First-principles data

LaYAl2O6 (R32), +3.6% uniaxial strain along [11-20], other dimensions held
functional: vdW-DF-cx
remark: doubtful: the cells may differ in a second way, such as a distortion that only some of them made, so their differences needn't come from the stated change
theoretical direct gap Eg,dir: 4.251 eV